According to DFT-PBE, SnTiSSe3 in P3m1 has a density of states within about 0.2 eV of the Fermi energy of 0.108 states/eV per atom.

At the DFT-PBEsol level, ordered Rb0.5Na0.5HO in Pm (-3% [001] uniaxial strain, lateral dimensions fixed) shows a strain energy per atom of 1.877 meV per atom and a uniaxial stress σ (positive in tension) of -1.073 GPa.

At the DFT-PBE level, ordered HgS0.5Se0.5 in R-3m (same cell size and shape as Pb2SSe) shows a mean nearest-neighbour distance of 3.038 angstrom and a mean Hg-site bond distance (CN = 6) of 3.057 angstrom.

According to DFT-PBEsol, thortveitite (Sc2Si2O7) in C2/m has an orientationally averaged effective hole mass (harmonic average) of 3.175 m_0.

According to DFT-PBEsol, Al3PAs2 in I-4m2 (remark: without LO-TO splitting) has a highest optical phonon frequency at Γ of 423 cm-1.

At the GLLB-SC level, Mg2ZnO3 in P-3m1 shows a calculated smallest direct gap of 5.733 eV.

According to rVV10, Li2AgIn in Fm-3m has a bulk modulus K of 38 GPa.

According to PET-MAD-S 1.6 (machine-learned potential), InBAsSb in Pm has a Hill-averaged shear modulus GH of 31.54 GPa, a Young's modulus (Voigt–Reuss–Hill average) of 82.21 GPa, a polycrystalline Poisson's ratio ν (Hill average) of 0.303, an estimated Vickers hardness (empirical correlation) of 4.763 GPa, a longitudinal acoustic velocity (polycrystalline average) of 4.368 km/s and a transverse sound velocity vt of the polycrystalline aggregate of 2.321 km/s.